## gas-phase dissociative ionization e⁻ + WMe6 → WMe5 + CH3⁺ + 2 e⁻
ωB97M-V//ωB97X-D3(BJ) results
remark: not checked against measurements
thermodynamic threshold (T = 0 K): 11.24 eV

## α-Al2O3 (R-3c), interstitial C, charge +4, no free-carrier scattering, 1e20 defects/cm³, averaged over directions
HSE06 (partly with r2SCAN force constants) + T-matrix and Boltzmann transport results
remark: the same calculation in r2SCAN missed its lab check on dopants that give free carriers; the defect's scattering is probably a little low
κ<sub>lat</sub> at 300 K with boundary scattering (L = 20 nm): 9.57 W m⁻¹ K⁻¹
κ<sub>lat</sub> at 300 K with boundary scattering (L = 100 nm): 15.1 W m⁻¹ K⁻¹
κ<sub>lat</sub> at 300 K with boundary scattering (L = 1000 nm): 22.7 W m⁻¹ K⁻¹

## restructured a-HfO<sub>2</sub> with F after adsorption of 3.3 HF molecules per nm², reaction HF(g) → HF(surface, split or whole), 1.20 nm² cell
rev-vdW-DF2//r2SCAN+rVV10 results
remark: not checked against measurements; a rebuilt layer, which a real surface needn't reach; one patch of a glass that a learned potential made
average reaction energy from zero to this coverage: -1.24 eV
mean energy of reaction for raising the coverage from 1.7 per nm² to this value: -1.27 eV

## fourth transition state in the aqueous cleavage of the Si-N bond of Si(OH)3-NHSiF3 (a cluster model of silicon nitride) by HF with H3O⁺, 3 further explicit waters, etchant at 1 mol/L, its parts already together, associative path; at this point: Si-N breaks and H transfer
ωB97M-V/SMD//B3LYP-D4 results
Si–N(leaving group) Wiberg bond index: 0.21
central Si atomic charge (IAO): 1.96 e
IAO atomic charge on the departing N atom: -1.01 e

## wurtzite ZnO (P63mc), F on O's site next to a vacancy of O, charge +1, atom: O with 4 Zn at 1.93 to 2.00 Å, 3.1 Å from the defect
HSE06 ΔSCF on r2SCAN geometries results
remark: such values missed their lab check
O 1s core-level shift relative to the perfect crystal: 0.46 eV

## clean ruthenium (0001) surface, reaction Mo(cht)(CO)3 → C10H7MoO3* + H* (by C-H scission; Mo(cht)(CO)3 = tricarbonyl(cycloheptatriene)molybdenum), 1.01 nm² cell, gas at 10 Pa
transition-state theory on optB88-vdW//r2SCAN+rVV10 results
remark: r2SCAN+rVV10 missed its lab check on sticking probabilities; the adsorbed molecule has a nearly broken bond
Arrhenius activation energy of the reaction from the adsorbed state at 250 °C: 0.89 eV
log10 of the rate constant from the adsorbed state in s⁻¹ at 250 °C: 5.1

## α-quartz SiO2(0001) with 9.7 geminal silanols per nm², etch step (*O)SiF3 + Cl2(g) → *OCl + SiClF3(g) (Cl2 breaking the last Si-O back bond; once the site has reacted with 1 HF), 1.44 nm² cell
r2SCAN+rVV10 results
length of the new oxygen–chlorine bond in the reaction product: 1.68 angstrom

## third intermediate in the aqueous cleavage of the Si-O bond of SiF3-OSiH3 (a cluster model of SiO2) by OH⁻ with N(CH3)4⁺, 3 further explicit waters, etchant at 1 mol/L, its parts already together, associative path; at this point: adduct
ωB97M-V/SMD//B3LYP-D4 results
Si–O(leaving group) Wiberg bond index: 0.31
central Si atomic charge (IAO): 1.93 e
IAO atomic charge on the departing O atom: -0.84 e

## wurtzite Al<sub>0.75</sub>Sc<sub>0.25</sub>N doped with 8.33% B on the cation sites, (0001) film at -1% biaxial strain, one quasi-random Al32Sc12B4N48 cell, single domain
PBEsol results
remark: the same calculation in r2SCAN+rVV10 missed its lab check
effective piezoelectric coefficient d<sub>33</sub>,f of a clamped film along the film normal: 8.52 pm/V

## clean molybdenum (110) surface, reaction BuPO3H2 → C4H10O3P* + H* (by C-H scission; BuPO3H2 = butylphosphonic acid), 1.12 nm² cell
optB88-vdW//r2SCAN+rVV10 results
remark: r2SCAN+rVV10 missed its lab check on barriers
E<sub>a</sub> from the adsorbed state: 0.84 eV
transition-state level, with the zero of energy at the separated reactants: -1.01 eV

## non-crystalline Si<sub>3</sub>N<sub>4</sub> with 4.3 surface NH<sub>2</sub> and 4.3 surface NH per square nanometer, reaction [CH3O3S]* + MoCl5 → Cl* + [CH3O3S]MoCl4 at a full inhibitor layer of methanesulfonic acid (bound by MeSO3H + NH2* → CH3SO3* + NH3; 3.4 per nm²), less one molecule per cell,, 1.16 nm² cell, gas at 10 Pa
transition-state theory on r2SCAN+rVV10 results
remark: not checked against measurements; from a constrained structure, not a true saddle; its edge-sharing tetrahedra may be unusually reactive; one patch of a glass that a learned potential made; the slab has a lower form; with estimated vibrations
base-10 logarithm of the Arrhenius A factor for reaction from the adsorbed precursor state in s⁻¹ at 400 °C: 13.2
log10 of the rate constant from the adsorbed state in s⁻¹ at 400 °C: -10.6

## otherwise hydrogen-terminated Si(111) surface, band of the antisymmetric Ge-H stretch of GeH3 bonded to Si (2 modes per cell) at the reacting site after the step GeH4(g) → GeH3* + H* (at two neighbouring top atoms (bare Si and bare Si)), 1.2 nm² cell
PBEsol results
remark: not checked against measurements; the product may have lower forms; rough, from few k-points
infrared band strength per cell, summed over the two in-plane axes: 220 km/mol

## bare TiN(100), reaction Ru(EtCp)2 → C14H17Ru* + H* (by C-H scission, on the surface's metal atoms; Ru(EtCp)2 = bis(ethylcyclopentadienyl)ruthenium) at a full inhibitor layer of thiophene (bound by thiophene → C4H3S* + ½ H2; 3.9 per nm²), less one molecule per cell,, 1.78 nm² cell, gas at 10 Pa
transition-state theory on r2SCAN+rVV10 results
remark: not checked against measurements; from a constrained structure, not a true saddle; with estimated vibrations
Arrhenius activation energy of the reaction from the adsorbed state at 250 °C: 1.15 eV
base-10 logarithm of the Arrhenius A factor for reaction from the adsorbed precursor state in s⁻¹ at 250 °C: 13.5
log10 of the rate constant from the adsorbed state in s⁻¹ at 250 °C: 2.4
log10 of the reactive sticking probability at 250 °C: -5.8

## gaseous C2H5F, name: fluoroethane
binary-encounter-Bethe (BEB) theory on Hartree-Fock orbitals with an ωB97M-V threshold results
remark: not checked against measurements; its ionization threshold is unsure
total electron impact ionisation cross-section at 15 eV: 0.254 Å²
total electron impact ionisation cross-section at 20 eV: 1.30 Å²
total electron impact ionisation cross-section at 30 eV: 3.32 Å²
total electron impact ionisation cross-section at 50 eV: 5.34 Å²
total electron impact ionisation cross-section at 70 eV: 6.00 Å²
total electron impact ionisation cross-section at 100 eV: 6.12 Å²

## amorphous In-Ga-Zn oxide (In:Ga:Zn = 2:1:2), mean spectrum of 8 random O atoms, defect-free, quenched sample 4, 1 eV broadening, energy scale calibrated to ZnO's measured peak
LAK with a full core hole on r2SCAN geometries results
remark: such values missed their lab check; a learned potential made the glass
photon energy at which the O K-edge absorption cross section first reaches 0.25 Mb: 531.74 eV
O K-edge XAS centroid (528–548 eV): 538.39 eV
position of the 1st of 2 absorption peaks at the O K edge: 534.2 eV
position of the 2nd of 2 oxygen K-edge absorption peaks: 537.9 eV

## bare Cu(111), (diisopropylamino)silane adsorbed on a full inhibitor layer of aniline (bound by aniline → C6H6N* + ½ H2; 5.4 per nm²), less one molecule per cell,, 1.48 nm² cell
optB88-vdW//r2SCAN+rVV10 results
remark: not checked against measurements
ΔE<sub>ads</sub> for the molecularly adsorbed state (negative = stable): -0.57 eV

## Ge (Fd-3m) with Ga on 1.85% of the Ge sites (8.1×10²⁰ cm⁻³), periodic array of neutral dopants, at the undoped r2SCAN lattice, no spin-orbit coupling, conduction band edge taken at L
HSE06 on r2SCAN geometries results
remark: not checked against measurements
valence band maximum relative to the Fermi level: 0.365 eV
energy difference between the conduction band edge and the Fermi level (E<sub>c</sub> − E<sub>F</sub>): 1.048 eV

## alpha-GaN, rhodium on the gallium site, charge +2, no free-carrier scattering, 1e20 defects/cm³, averaged over directions
HSE06 (partly with r2SCAN force constants) + T-matrix and Boltzmann transport results
remark: the same calculation in r2SCAN missed its lab check on dopants that give free carriers; the defect's scattering is probably a little low; from a small supercell, whose images affect the defect strongly
lattice thermal conductivity (LTC) at T = 200 K: 213 W m⁻¹ K⁻¹
lattice thermal conductivity (LTC) at T = 400 K: 102 W m⁻¹ K⁻¹
lattice thermal conductivity (LTC) at T = 600 K: 70.3 W m⁻¹ K⁻¹

## bare Au(111), etch step CHF3(g) → CHF2 (on 1 Au) + F (on 2 Au) (CHF3 breaking its C-F bond), 1.16 nm² cell
transition-state theory on rev-vdW-DF2//r2SCAN+rVV10 results
remark: not checked against measurements; a structure isn't fully relaxed
log10 of the rate per empty site in s⁻¹ for gas-phase reactant at 1 Torr crossing the barrier at 25 °C: -37.4
log10 of the rate per empty site in s⁻¹ for gas-phase reactant at 1 Torr crossing the barrier at 250 °C: -20.0
log10 of the rate per empty site in s⁻¹ for gas-phase reactant at 1 Torr crossing the barrier at 600 °C: -10.5
log10 of the rate constant (s⁻¹) from the adsorbed state at 25 °C: -29.3
log10 of the rate constant (s⁻¹) from the adsorbed state at 250 °C: -11.3

## 4H-SiC (P6<sub>3</sub>mc, hexagonal), defect pair of boron on the silicon site and oxygen on the carbon site, 4H polytype, charge 0, spin 1/2, on the hexagonal site of C and the quasi-cubic site of Si, about Cs symmetry, nucleus: Si with 4 C at 1.88 to 1.90 Å, 3.06 Å from the atom with the most spin, mean of 2 alike
r2SCAN on HSE06 geometries results
remark: the isotropic part lacks core polarization
²⁹Si isotropic hf coupling (A<sub>xx</sub> + A<sub>yy</sub> + A<sub>zz</sub>)/3: -39.7 MHz
anisotropic part b of the silicon-29 hyperfine interaction (where A∥ = a + 2b): -2.30 MHz

## the reaction cyclo[C(CCH3)CHCHCHCH]* → cyclo[C(CCH3)CCHCHCH]* + H* on Si-terminated CoSi2(111)
harmonic transition-state theory on optB88-vdW//rev-vdW-DF2 results
remark: the same calculation in rev-vdW-DF2 missed its lab check on barriers
log10 k<sub>f</sub>(200 °C) in s⁻¹: 9.2
log10 k<sub>f</sub>(300 °C) in s⁻¹: 10.0
log10 k<sub>f</sub>(400 °C) in s⁻¹: 10.5
log10(k<sub>rev</sub>/s⁻¹) at 300 °C, per site at unit coverages: 8.8

## dissociation of RuOCl<sub>4</sub> into RuOCl<sub>3</sub> and Cl in the gas phase
ωB97M-V//ωB97X-D3(BJ) results
remark: not checked against measurements
BDE at 0 K: 1.39 eV

## single Cu adatom on W-substituted Ta(110) (W in 1/4 of the top layer)
r2SCAN+rVV10 results
remark: the added element's arrangement is assumed
adatom–Ta bond length (shortest) at the lowest-barrier diffusion transition state: 2.50 angstrom
elevation above the unadsorbed surface's outermost atom at the activated state of the easiest hop: 1.99 angstrom
Bader charge at the transition state for the most favourable hop: -0.38 e
magnitude of the Hirshfeld atomic spin population N↑ − N↓ of the adatom at the easiest hop's saddle point: 0.00 μB

## extra zinc atom in amorphous SiOₓ where x = 1.5, charge 0, mean over cells
PBEsol on r2SCAN geometries results
remark: not checked against measurements; the glass is a bond-switching model
overall barrier to travel 10 Å from the most stable position: 1.10 eV

## CuI(110) surface, reaction Cu* + TMEDA(g) → Cu(TMEDA)* (TMEDA = tetramethylethylenediamine) at a top Cu atom (originally bonded to 3 I), 1.52 nm² cell
HSE06-D3(BJ)//r2SCAN+rVV10 results
remark: not checked against measurements; includes a rearrangement of the surface
reaction energy of the ligand's uptake: -1.06 eV

## the aqueous cleavage of the Zr-O bond of Zr(OH)3-OZr(OH)3 (a cluster model of ZrO2) by H2O2 (keeping its O-O bond), 3 further explicit waters, etchant at 1 mol/L, a path on which the metal first binds the new group
LC-ωPBE-D3(BJ)/SMD//B3LYP-D4 results
remark: this method missed its lab check; includes the metal's uptake of water; the metal may hold too few waters; forms with a further bridge, which can be much lower, were left out
Gibbs free energy of the third intermediate (bond intact, new non-water ligand on the metal) relative to the separated reactants at 25 °C: -93.1 kJ/mol
TS4 Gibbs energy ΔG referenced to the separate reactants at 25 °C (Zr–O bond rupture): -32.0 kJ/mol
ΔG of the product complex vs. separated reactants (25 °C): -67.0 kJ/mol

## hydroxylated monoclinic ZrO2(-111), with 4.5 bridging OH per nm², reaction O-[C6H11]* + Ru(EtCp)2 → O-Ru(EtCp)* + [C6H11]EtCp (Ru(EtCp)2 = bis(ethylcyclopentadienyl)ruthenium) at a full inhibitor layer of 3-hexyne (bound by hexyne + H* → C6H11*; 3.0 per nm²), less one molecule per cell,, 1.33 nm² cell, gas at 10 Pa
transition-state theory on optB88-vdW//r2SCAN+rVV10 results
remark: not checked against measurements; from a constrained structure, not a true saddle; other bonds change too; the reference layer relaxed to a lower form; the separated products may be too high; with estimated vibrations
base-10 logarithm of the per-site net rate in s⁻¹ at 150 °C, assuming no competing reactions: -28.1
base-10 logarithm of the per-site net rate in s⁻¹ at 250 °C, assuming no competing reactions: -23.1
base-10 logarithm of the per-site net rate in s⁻¹ at 350 °C, assuming no competing reactions: -19.7

## gas-phase reaction Al(CH3)ClF → Al(CH3)F + Cl
PBE0-D3(BJ) results
remark: not checked against measurements
enthalpy change for the reaction at 298 K: 487.3 kJ/mol
molar reaction entropy at 298 K, 1 bar: 129 J/(mol K)

## decomposition of surface-bound CHNH to surface-bound CH and NH on silicon-terminated tetragonal WSi<sub>2</sub>(112)
harmonic transition-state theory on rev-vdW-DF2 results
remark: this method missed its lab check on barriers; the surface itself rearranges
log10 k<sub>f</sub>(200 °C) in s⁻¹: 4.4
log10 k<sub>f</sub>(300 °C) in s⁻¹: 5.9
log10 k<sub>f</sub>(400 °C) in s⁻¹: 6.9
log10(k<sub>rev</sub>/s⁻¹) at 300 °C, per site at unit coverages: -4.2

## Bi<sub>4</sub>I (C2/m, monoclinic), r2SCAN structure, axes b < c < a
r2SCAN results
remark: without dispersion, so weakly bound layers or chains may lie too far apart
constant-mean-free-path ρλ (harmonic mean over the three principal axes): 62.8 ×10⁻¹⁶ Ω m²

## low-density non-crystalline InGaZnO<sub>4</sub> (mass density 5.53 g/cm³), O atom (bonded to 1 In, 1 Ga and 2 Zn; 3.35 Å from the defect) at an O vacancy holding one H (charge +1; as H on metal; the missing O was bonded to 2 In and 1 Zn; nearest metals In at 1.9 Å, In at 2.0 Å, In at 3.2 Å, Zn at 3.4 Å and In at 3.4 Å)
LAK on r2SCAN geometries results
remark: such values missed their lab check; a learned potential made the glass; includes a lasting rearrangement of the glass; the sign means little, as η is near 1
C_Q(¹⁷O): -2.44 MHz

## Heusler Ni<sub>2</sub>NbSn, r2SCAN structure
LAK results
remark: the lattice has imaginary phonons at 295 K in one or more functionals
Fermi velocity averaged over the Fermi surface: 4.97 ×10⁵ m/s